DFT results

Formula; Space group; Theory; Formation enthalpy [eV/atom]; observed
Ra2Ba2O(O2)3; P4/nmm; HSE06; -1.93; -
calcium yttrium oxide CaYO2; P4/mmm; r²SCAN; -3.11; -
Heusler Ni2ZnGe; -; GGA-PBEsol; -0.28; -
LiNbO3-type MgTiO3; R3c; GGA-PBEsol; -3.01; MgTiO3 (trigonal, R-3): formation enthalpy -1572.6 kJ/mol (298 K)
Al3Si11C10N4; P-4m2; GGA-PBEsol; -0.54; -
cesium hafnium nitride CsHf8N10; R3m; r²SCAN+rVV10; -1.82; -
Sr8CuNiFe2Ge4O24; P4mm; r²SCAN; -2.21; -
CsLaThTiO6; P4/nmm; r²SCAN; -3.47; -
Ta4BC3; Pm-3m; r²SCAN; -0.71; -
Ta-Co-Au compound Ta4Co3Au2; I4/mmm; r²SCAN; -0.06; -
Sr4Cd2As2Se3; P6_3/mmc; r²SCAN+rVV10; -1.64; -
Li-Pt-Al compound LiPt2Al; P4/mmm; r²SCAN; -0.96; -
iridium aluminum silicide Ir3AlSi3; P4_1; GGA-PBEsol; -0.69; -
La-Mn-Bi compound LaMnBi2; P4/nmm; r²SCAN; -0.64; -
K6PdPt(HSO3)2(SO3)2Cl4; P1; r²SCAN; -1.61; -
H2Si2O3; C2; r²SCAN+D4; -1.94; -
strontium bismuth oxide Sr3Bi4O9; P1; r²SCAN+rVV10; -2.03; -
Pt2Zn; Pmma; GGA-PBEsol; -0.38; -
Mg2ZnBeTe4; Pmn21; r²SCAN+rVV10; -0.73; -
Zr-Cd compound Zr2Cd3; R-3m; GGA-PBEsol; -0.05; -
Sc-Ti-Ni-Pd compound ScTi2Ni4Pd5; P4/mmm; r²SCAN; -0.56; -
ThNiBN; P4/nmm; r²SCAN+rVV10; -1.14; -
PbLa3Sb4Se4S8; Pm; r²SCAN+rVV10; -1.11; -
manganese iridium telluride MnIrTe4; P2/m; r²SCAN; -0.31; -